Computed values

DFT-r2SCAN run on Ti2Se3 (R-3c) finished: volume = 20.9 Å³ per atom
r²SCAN+U run on Bi2FeTiO6 (Pm) finished: volume = 14.1 Å³ per atom